Simulation summary

crystal & case & method & net adsorbate charge (Bader partitioning of the electron density) [e] & adsorption-induced work function shift Δφ [eV] & highest harmonic vibrational frequency of the adsorbate [cm^-1] \\
\hline
CH2OH on Ru(0001) at an initial Cp coverage of 1.9 nm⁻² & slab area 1.59 × 10⁻¹⁴ cm² per cell & rev-vdW-DF2 & -0.32 & -0.12 & 3417 \\